Computed values

CaTi2O4-type Fe3O4 by spin-polarised G0W0 from HSE06 -> margin from the conduction edge up to the lowest empty d level by G0W0 from HSE06 0.00 eV
V3Te (Pm-3n, #223) by r2SCAN+rVV10 -> magnetic moment 0.0 μB per atom